Formula; Case; Functional; Remark; Result
intermediate formed during Cd–Se scission of the CdSe model cluster Cd(OH)(H2O)2-SeH by aqueous HCl; "3 further explicit waters, etchant at 1 mol/L, its parts already together, a path on which the metal first binds the new group; at this point: with the bond whole and a new group other than water on the metal"; B3LYP-D4/C-PCM; -; "d(Cd–Se) for the bond to the leaving group 2.577 Å; Cd–Cl bond distance (new bond) 2.486 Å; angle between the newly formed bond and the leaving-group bond 139 degrees"
single Rh interstitial in silicon-rich amorphous SiN:H with 13% H content; mean over the most stable site of each cell; DD-PBE0 on r²SCAN geometries; "not checked against measurements; the glass is a bond-switching model; a charge between them is left out, as it didn't stay on the guest"; (3+/+) charge transition level above the VBM 0.30 eV